First-principles data

TPSS gives Ca2RhZn3 (R-3m) an enthalpy of formation of -0.35 eV/atom.
r²SCAN predicts that Mn₂Nb₅ (R3̄m) has a mass density of 8.632 g/cm^3, a mean nearest-neighbour distance of 2.609 Å, a lattice constant a of 4.484 Å, a cell parameter along the c axis of 19.04 Å and a mean bond length between the Mn site and its 14 nearest neighbours of 2.883 Å.
PET-OMat-S (machine-learned potential) predicts that Ba₄N₂HBr (R3̄m) (+0.75% (0001) biaxial strain) has a strain energy E_s of 0.651 meV atom⁻¹ and a mean in-plane stress σ_∥ (positive = tensile) of 0.513 GPa.
r²SCAN predicts that ordered MgTe₀.₇₅Se₀.₂₅ (Pmm2) has a maximum zone-centre phonon frequency ω_max of the modelled cell of 293.2 cm⁻¹.
r²SCAN gives PbTe (P6₃/mmc) (under uniaxial strain of +1.6% in the [112̄0] direction) a computed direct band gap of 0.448 eV. In the lab, unstrained PbTe (rocksalt, Fm-3m) shows a smallest direct gap of 0.32 eV (300 K, direct).
PET-OMat-S (machine-learned potential) predicts that BaCaNb2B8 (Immm) has an enthalpy of formation of -0.34 eV/atom.
GGA-PBEsol gives Zr₆C₅ (C2/m) a lowest optical-branch frequency at the BZ center (negative for an imaginary mode) of 185.1 cm⁻¹.
HISS+SOC gives K2Li2Cd2Se3S (C2) a computed electronic band gap of 2.81 eV.